{"formula": "Pb2TiSnO6", "sg": "Pmm2", "xc": "PBE", "computed band gap [eV]": 1.9}